compound  space group  lab value  functional  result
LaAgSi2  Cmcm  -  r²SCAN  ρ_calc 6.14 g/cm^3; E_compound − E_competing phases -5 meV/atom; E_coh per atom 4.62 eV per atom; DOS at the Fermi level 0.26 per eV per atom
BaPtGe3  I4mm  -  r²SCAN  ρ_calc 8.44 g/cm^3; E_compound − E_competing phases -60 meV/atom; E_coh per atom 4.55 eV per atom; DOS at the Fermi level 0.31 per eV per atom
Zr2SeS2  C2/m  -  r²SCAN  ρ_calc 5.03 g/cm^3; E_compound − E_competing phases 11 meV/atom; E_coh per atom 5.73 eV per atom; DOS at the Fermi level 0.47 per eV per atom
ZnGaON  Pca2_1  -  r2SCAN+rVV10  ρ_calc 5.96 g/cm^3; E_compound − E_competing phases 10 meV/atom; E_coh per atom 4.28 eV per atom
CsCuZrSe3  Cmcm  -  r2SCAN+rVV10  ρ_calc 5.50 g/cm^3; E_compound − E_competing phases -88 meV/atom; E_coh per atom 4.50 eV per atom
CdGa2SnAs4  I-4  -  r²SCAN  ρ_calc 5.49 g/cm^3; E_compound − E_competing phases 19 meV/atom; E_coh per atom 2.99 eV per atom
Sr3SiO5  P4/ncc  -  r²SCAN  ρ_calc 4.72 g/cm^3; E_compound − E_competing phases 6 meV/atom; E_coh per atom 5.91 eV per atom
MgCoAl4  Pmma  -  r²SCAN  ρ_calc 3.30 g/cm^3; E_compound − E_competing phases 23 meV/atom; E_coh per atom 3.70 eV per atom; DOS at the Fermi level 0.24 per eV per atom
Bi7MnV8O32  P1  -  r²SCAN  ρ_calc 6.33 g/cm^3; E_compound − E_competing phases 31 meV/atom; E_coh per atom 5.19 eV per atom
LiScZn17  R3m  -  r2SCAN+rVV10  ρ_calc 6.87 g/cm^3; E_compound − E_competing phases 22 meV/atom; E_coh per atom 1.94 eV per atom; DOS at the Fermi level 0.26 per eV per atom
Nd2ZnPtO6  P2_1/c  -  r²SCAN  ρ_calc 8.69 g/cm^3; E_compound − E_competing phases -22 meV/atom
PdSi  P2_13  PdSi (Pnma): density = 7.69 g/cm³  r²SCAN  ρ_calc 7.88 g/cm^3; E_compound − E_competing phases 213 meV/atom; E_coh per atom 4.68 eV per atom; DOS at the Fermi level 0.21 per eV per atom
YSc2O4  Pm  -  r²SCAN  ρ_calc 4.97 g/cm^3; E_compound − E_competing phases 64 meV/atom; E_coh per atom 6.98 eV per atom; DOS at the Fermi level 0.09 per eV per atom
delafossite CuGaO2  R-3m  density = 6.034 g/cm³ (X-ray)  r2SCAN+rVV10  ρ_calc 6.33 g/cm^3; E_compound − E_competing phases -12 meV/atom; E_coh per atom 4.74 eV per atom
orthorhombic NdCrO3  -  density = 7.088 g/cm³ (perovskite, from unit-cell volume)  r²SCAN  ρ_calc 7.05 g/cm^3; E_compound − E_competing phases -115 meV/atom
Ba2Au3Sn  Pmm2  -  r2SCAN+rVV10  ρ_calc 9.50 g/cm^3; E_compound − E_competing phases 45 meV/atom; E_coh per atom 3.97 eV per atom; DOS at the Fermi level 0.38 per eV per atom
CdO  Pm-3m  CdO (Fm-3m): density = 8.15 g/cm³ (293 K, crystalline); CdO (rocksalt, Fm-3m): cohesive energy = 3.2 eV per atom  r²SCAN  ρ_calc 8.85 g/cm^3; E_compound − E_competing phases 424 meV/atom; E_coh per atom 2.79 eV per atom; DOS at the Fermi level 0.06 per eV per atom
Zn2Si2As3P  C2  -  r²SCAN  ρ_calc 4.42 g/cm^3; E_compound − E_competing phases 3 meV/atom; E_coh per atom 3.33 eV per atom
Zr2GeTe  P6_3/mmc  -  r²SCAN  ρ_calc 6.71 g/cm^3; E_compound − E_competing phases 214 meV/atom; E_coh per atom 5.16 eV per atom; DOS at the Fermi level 0.55 per eV per atom
AgFeV2O7  P-1  -  r2SCAN+U  ρ_calc 4.42 g/cm^3; E_compound − E_competing phases -3 meV/atom
wolframite-type MnMoO4  -  MnMoO4 (monoclinic, C2/m): density = 4.05 g/cm³ (298 K)  r²SCAN  ρ_calc 5.32 g/cm^3; E_compound − E_competing phases -58 meV/atom; E_coh per atom 5.53 eV per atom
LiLa3MnO7  P2_1/m  -  r2SCAN+U  ρ_calc 6.58 g/cm^3; E_compound − E_competing phases -27 meV/atom
K3SbS4  I-43m  -  r²SCAN  ρ_calc 2.62 g/cm^3; E_compound − E_competing phases 7 meV/atom; E_coh per atom 3.18 eV per atom
BaGdO3  R-3c  -  HSE06  ρ_calc 6.76 g/cm^3; E_compound − E_competing phases 250 meV/atom